First-principles data

Q: What does DFT (r2SCAN) give for Ba13La2Ti16O48 [R3m, no. 160]?
A: The magnetic moment is 0.00 μ_B/atom.

Q: What does Boltzmann equation in r²SCAN+U give for K3CuO2 [Pnnm, no. 58]?
A: The r2SCAN+U BTE mode-averaged phonon linewidth normalized by frequency at 300 K is 8.40 %.

Q: What does r²SCAN, without spin-orbit coupling, over all directions give for MgZnSi2As4 [I-4]?
A: The effective mass of electrons is 0.37 m_e.

Task: estimate the PBE0 with 19% exact exchange result for Li3Ba2NbN4 [C2/c, no. 15] (share: 19).
Answer: PBE0 gap (19% EXX) 3.72 eV

Q: What does DFT (r2SCAN) give for the (10-14) surface of Zr2BSe [R-3m, no. 166]?
A: The surface energy γ is 1.20 J/m2.

Q: What does DD-RSH-CAM with spin-orbit coupling give for silver bromide (AgBr) [P4/nmm, no. 129]?
A: The calculated electronic band gap is 3.23 eV.
When AgBr (Fm-3m) is measured, the band gap is 2.68 eV (indirect).

Task: estimate the PBE0, of the electrons alone, at long wavelengths result for RbTlEr4Ta2W4O24 [C2, no. 5].
Answer: birefringence Δn 0.072 and refractive index (RI) 1.951

Q: What does hybrid DFT (HSE06) give for TlPbZrTaO6 [Ama2]?
A: The ΔEf is -2.41 eV/atom.

Q: What does DFT (r2SCAN) give for ZnMnSe2 [I-42d]?
A: The calculated electronic band gap is 2.37 eV.

Q: What does hybrid DFT (HSE06) give for sodium orthoborate (Na3BO3) [P6_3/m, no. 176]?
A: The calculated electronic band gap is 4.45 eV.

Task: estimate the DFT (r2SCAN) result for Li3Y13O10N6 [R3m].
Answer: B0 127 GPa

Task: estimate the DFT (r2SCAN) result for ScMgPdIn [F-43m].
Answer: ΔEf -0.57 eV/atom

Q: What does DFT (r2SCAN) give for NbGe2 [Fddd]?
A: The density ρ is 8.08 g/cm3, the formation energy ΔEcp relative to the most competing phases is 38 meV per atom, the E_coh per atom is 5.01 eV/atom and the total DOS at the Fermi energy is 0.34 per eV per atom.
Measurements on NbGe2 (CrSi2 type, P6222) find a density of 8.2 g/cm³ (x-ray density).

Task: estimate the Boltzmann equation in r²SCAN result for Cs4ZnSnBi2Te2 [C2, no. 5].
Answer: fractional contribution of intermode tunnelling to κph at T = 300 K from the phonon Boltzmann equation in r2SCAN 19.67 %, anisotropy factor κ_lat(max)/κ_lat(min) at T = 300 K from the BTE with the r2SCAN meta-GGA 1.97, lattice thermal conductivity along the least conductive direction at 300 K (BTE, r2SCAN) 0.24 W/(m K), ⟨Γ/ω⟩ (phonon BTE, r2SCAN, 300 K) 6.22 % and average lattice thermal conductivity at 300 K (r2SCAN) 0.33 W/(m K)

Task: estimate the DFT (r2SCAN) result for Ag2MgSnTe4 [I-42m] (temperature: 300).
Answer: largest principal value of the r2SCAN BTE lattice thermal conductivity tensor at 300 K 1.34 W/(m K), average LTC at 300 K excluding isotope scattering, from r2SCAN Boltzmann transport calculations 1.25 W/(m K), four-phonon contribution to the total scattering rate of heat-carrying phonons at 300 K (r2SCAN) 29 %, thermal-conductivity-weighted median phonon mean free path at 300 K from r2SCAN BTE calculations 51.6 nm, κ_lat along the a axis at 300 K from the phonon Boltzmann equation in r2SCAN 1.34 W/(m K) and lattice thermal conductivity along the b axis at 300 K (BTE, r2SCAN) 1.34 W/(m K)

Task: estimate the r²SCAN+rVV10 result for HgSb2 [P-3m1, no. 164].
Answer: B0 34 GPa

Task: estimate the DFT (r2SCAN) result for Zn3AsS2 [Imm2, no. 44].
Answer: cell volume per atom 20.3 Å³/atom

Task: estimate the hybrid DFT (HSE06) result for CrVO4-type indium phosphate.
Answer: calculated electronic band gap 4.46 eV
In the lab, it shows a band gap of 4.5 eV (orthorhombic).

Task: estimate the r²SCAN+rVV10 result for LiBaN [Pnma, no. 62].
Answer: ΔEf -0.56 eV/atom

Q: What does HSEsol give for Mg3HfTaN5 [P-1, no. 2]?
A: The magnetic moment is 0.00 μ_B/atom.

Q: What does HSE06+D3 give for SeS2 [P-3m1]?
A: The calculated electronic band gap is 1.05 eV.

Task: estimate the DFT (r2SCAN) result for Ta4CoSi [P4/mcc, no. 124].
Answer: magnetic moment 0.00 μ_B/atom

Task: estimate the r²SCAN+rVV10 result for the (1-10) surface of V7SbO20 [P1, no. 1].
Answer: surface energy γ 0.62 J/m2

Task: estimate the DFT (r2SCAN) result for Mo8O15N [P1, no. 1].
Answer: width of the energy window where the principal components of Re ε differ in sign 0.00 eV, C* 13, color coordinate L* 53, color coordinate a* 13, b* color value (+ yellow, − blue) 2 and minimum plasma energy over polarizations 2.01 eV

Task: estimate the DFT (r2SCAN) result for Al2Si7C7N2 [P3m1, no. 156].
Answer: shear modulus of elasticity 180 GPa and elastic modulus 426 GPa

Q: What does DFT (r2SCAN) give for the (10-14) surface of ordered Hf0.5Ti0.5C [R-3m, no. 166]?
A: The surface energy γ is 1.77 J/m2.

Q: What does perturbation theory (r²SCAN) give for Cu2CdSiS4 [I-42m] (temperature: 600, bands: hse06, carriers: holes, doping: 21)?
A: The optical dielectric constant (AMSET input) is 6.8.

Q: What does DFT (r2SCAN) give for MAX-phase V2GaC (spin-orbit: if heavy)?
A: The line resistivity at 8 nm linewidth and 300 K (square cross-section, r2SCAN with any spin-orbit coupling correction) is 26.8 uOhm cm.

Q: What does DFT (r2SCAN) give for HgAl2O4 [Fd-3m, no. 227]?
A: The shear modulus of elasticity is 61 GPa and the elastic modulus is 164 GPa.

Task: estimate the DFT (r2SCAN) result for Ba4Pt11In [R-3m, no. 166].
Answer: magnetic moment 0.00 μ_B/atom

Q: What does hybrid DFT (HSE06) give for Ca4ZnAl2Si3Te2 [P6_3/mmc, no. 194]?
A: The cell volume per atom is 24.7 Å³/atom.

Q: What does r²SCAN+rVV10 give for the (31-1) surface of CaSnTe2 [C2/m, no. 12]?
A: The E_vac − E_VBM is 4.48 eV.